Within r2SCAN+rVV10, Hf3Se2 (space group P6_3/mmc, hexagonal) is found to have a formation enthalpy of -1.12 eV/atom.
Co4SrO8 (space group R-3m, rhombohedral) was studied in hybrid DFT (HSE06), where its formation enthalpy equals -1.45 eV/atom.
NiMg2Sc2 (space group I4/mmm, tetragonal) was studied in DFT (r2SCAN), where its formation enthalpy equals -0.22 eV/atom.
Within DFT (r2SCAN), AlFe2Th (space group Pmma, orthorhombic) is found to have a formation enthalpy of -0.20 eV/atom.